Q: What does HSE06 give for HfSnTe4 in #74?
A: The calculated band gap is 0.00 eV.

Task: estimate the PBE result for open-framework silicon (Si24) in #63 (biaxially strained by +3% in the (100) plane, cell otherwise fixed).
Answer: calculated band gap 0.52 eV
When unstrained Si (orthorhombic o-Si24 (CAS zeolite type), Cmcm) is measured, the band gap is 1.3 eV (quasidirect, approximate).